Calculated properties

r2SCAN+rVV10//rev-vdW-DF2 predicts that scission of surface-bound CH2NH into surface-bound CH2 and NH on the Al termination of θ-CuAl2(001) (remark: not checked against measurements) has a ΔE_rxn (species adsorbed separately) of -1.11 eV.